formula  space group  functional  volume [Å³/atom]
CoO₆Zn₅  P3m1, no. 156  rigid-ion Morse (force field)  12
Hf₂N₃Ti  C2/m, no. 12  DFT (PBE)  11